Pb2SnSe3 in P-3m1
functional: SevenNet-0 (machine-learned potential)
elastic constant C44: 32.24 GPa
Poisson's ratio (Hill average): 0.310
longitudinal speed of sound in a polycrystal: 3.031 km/s
transverse speed of sound in a polycrystal: 1.591 km/s
elastic Debye temperature: 171.8 K

WRuP2 in Pmn21, under +4.5% shear between [100] and [001]
functional: DFT (PBE)
density of states within about 0.2 eV of the Fermi level: 0.614 states/eV per atom